formula, space group, system, functional, remark, result
diamond cubic silicon, Fd-3m, "complex formed by a substitutional antimony atom and a substitutional gold atom, lowest-energy configuration for each charge state", HSE06, the spin is unsure, "ΔEf (q = +1, EF = E_VBM) at a hydrostatic volume change ΔV/V0 = -1.5% 138 meV; ΔEf (q = +1, EF = E_VBM) at a hydrostatic volume change ΔV/V0 = +1.5% -135 meV; ΔEf at -2% biaxial strain in the (001) plane, lowest-energy defect orientation, q = +1, EF = E_VBM 82 meV; ΔEf at +2% biaxial strain in the (001) plane, lowest-energy defect orientation, q = +1, EF = E_VBM -249 meV; ΔE_form (-1% strain, uniaxial stress ∥ [110], q = +1, EF at VBM, most stable orientation) 24 meV; ΔE_form (+1% strain, uniaxial stress ∥ [110], q = +1, EF at VBM, most stable orientation) -78 meV"
the reaction N2O* → N2* + O* on Mo(110) precovered with 1.8 CH2CHCHCH2 per nm², -, 1.12 nm² cell, rev-vdW-DF2, "this method missed its lab check on clean surfaces' barriers; the layer has a lower arrangement that the search missed; the layer rearranges into a higher form than its reference, and a lower one may exist; no saddle, as the path falls straight to the products; the top lies below the separated reactants or products", "energy at the proposed path's maximum minus that of the non-interacting adsorbed products 3.28 eV; apparent barrier along the proposed path, referenced to the gas-phase reactant -2.94 eV"
In-Zn-O in the amorphous phase (In:Zn at. ratio 1:5), -, "Zn atom (bonded to 4 O; 3.89 Å from the defect) at an O vacancy with one H 2.2 Å away (charge -1; as H on metal; the missing O was bonded to 4 Zn; the metals nearest to the vacant site are Zn at 1.6 Å, Zn at 1.6 Å, Zn at 1.9 Å, Zn at 2.3 Å and Zn at 3.4 Å)", r2SCAN, "such values missed their lab check; a learned potential made the glass; it may ionize in a larger cell; metals trap two of the electrons, and in HSE06 such forms are almost never as stable as charge +1", ⁶⁷Zn C_Q 17.6 MHz; asymmetry parameter of the nuclear quadrupole interaction 0.70
In-Ga-O in the amorphous phase (In:Ga at. ratio 1:5), -, "Ga atom (bonded to 4 O at 1.80 to 1.90 Å), pristine, quenched model 7", r2SCAN, such values missed their lab check; a learned potential made the glass, C_Q (e²qQ/h) of ⁷¹Ga -19.1 MHz; asymmetry parameter of the nuclear quadrupole interaction 0.74
bare anatase TiO2(101), -, "Cl atom (bonded to Si, and to Ti of the surface) of intact adsorbed SiMe3Cl, coverage 0.86 per nm²", PBEsol ΔSCF on r2SCAN+rVV10 geometries, "not checked against measurements; at best metastable, as a reacted form is lower", Cl 2p3/2 binding energy shift relative to Cl bonded to Si in gas-phase trimethylchlorosilane -0.23 eV
interstitial hydrogen in amorphous indium tin zinc oxide (In:Sn:Zn = 1:1:1), -, mean value over samples, DD-PBE0, "a learned potential made the glass; not checked against measurements; some of its traps are shallow in r2SCAN, and may ionise in a larger cell", "Ec − E(+1/-1), lowest-energy site for each charge state -0.43 eV"
individual Cd atom on a free-standing 1H-WS2 membrane with a defect cut from its upper face by removing one W and three S atoms bonded to it, -, -, r2SCAN+rVV10, this method missed its lab check, "binding energy at the most stable site, relative to the free atom (positive = bound) 1.07 eV; transition-state energy relative to the isolated atom, for passage through the sheet -0.54 eV; adsorption energy at the most stable site relative to bulk Cd, negative if more stable than the bulk 0.25 eV; energy of the penetration transition state referenced to bulk Cd 0.79 eV; energy change from an adatom on the pristine sheet to the most stable site -0.86 eV; saddle-point energy for permeation through the sheet, relative to an adatom on the pristine sheet -0.33 eV"
H loss from SiH3Cl* to give SiH2Cl* and H* on the Si-terminated (111) facet of CoSi2 already carrying 5.4 Co adatoms per nm², -, simulation cell of 1.12 nm² in the surface plane, harmonic transition-state theory on RPBE//rev-vdW-DF2, an adsorbed state may be short-lived; it may split as it lands; DFT didn't follow the whole path, log10 k_fwd (s⁻¹) at 200 °C 12.8; log10 k_fwd (s⁻¹) at 300 °C 12.8; log10 k_fwd (s⁻¹) at 400 °C 12.8
reaction AlH3(N(CH3)3)* → AlH3* + N(CH3)3* on Al-terminated Al3Ti(110) precovered with 10.0 Cl per nm², -, simulation cell of 1.4 nm² in the surface plane, harmonic transition-state theory on RPBE//rev-vdW-DF2, "the layer has a lower arrangement that the search missed; the barrier may be too high, as the path starts above the reactants' lowest state; the saddle has no imaginary mode on a rigid slab; the surface itself rearranges; the layer rearranges into a higher form than its reference, and a lower one may exist; may include a further rebuilding of the surface; may be too fast, as any rise to the separated fragments isn't counted", "log10 of the reactive sticking probability at 300 °C, assuming no blocking by the layer -23.7"
the aqueous cleavage of the Zr-N bond of ZrF3-NH2 (a cluster model of the oxidised surface of a nitride of Zr) by H2O2 (keeping its O-O bond), -, "3 further explicit waters, etchant at 1 mol/L, a path on which the metal first binds the new group", ωB97M-V/C-PCM//B3LYP-D4, this method missed its lab check; includes the metal's uptake of water; the metal may hold too few waters, "relative Gibbs energy of the pre-reactive complex (25 °C, separated reactants as zero) -170.2 kJ/mol; G(TS1) − G(separated reactants) for Zr–O formation at 25 °C -154.2 kJ/mol; relative free energy ΔG of IM1 at 25 °C (bond still intact, new ligand other than water at the metal centre, separated reactants taken as zero) -155.7 kJ/mol; ΔG(TS2, 3 H transfers) vs. separated reactants at 25 °C -133.0 kJ/mol; relative Gibbs energy ΔG of INT2 (bond uncleaved, incoming non-water group bound to the metal, 25 °C, separated reactants as zero) -184.8 kJ/mol; G_rel of the 3rd TS (Zr-N bond-breaking step, T = 25 °C, zero at isolated reactants) -138.4 kJ/mol"
wet-etch step in which aqueous HF2⁻ breaks the Ti-O bond of the TiO2 cluster model TiF3-OTi(OH)3, -, "3 further explicit waters, etchant at 1 mol/L, a second alternative to the lowest path found, a path on which the metal first binds the new group", ωB97M-V/C-PCM//B3LYP-D4, "this method missed its lab check; the metal has fewer neighbors than in many solids, so may react far more easily than its film; the metal may hold too few waters; ωB97M-V's barriers on metals are below measured ones; forms with a further bridge, which can be much lower, were left out", largest free energy barrier at 25 °C measured from the reactants or any preceding minimum 78.5 kJ/mol
Si2N2O (disilicon dinitride oxide), Cmc2_1, "sulfur interstitial defect, at the global minimum of its migration energy profile", PBEsol, not checked against measurements, "lowest principal elastic dipole moment at charge -2 and EF = Ev (positive sign: defect expands the lattice) 6.2 eV; middle eigenvalue of the elastic dipole tensor, charge state -2, EF at the valence band maximum (positive for lattice expansion) 14.7 eV; maximum principal elastic dipole, charge -2, EF − E_VBM = 0 (positive for expansion) 24.0 eV"